DFT results

At the MS2 level, SrTlO6Cl (space group P312) shows an electron effective mass of 0.43 m0.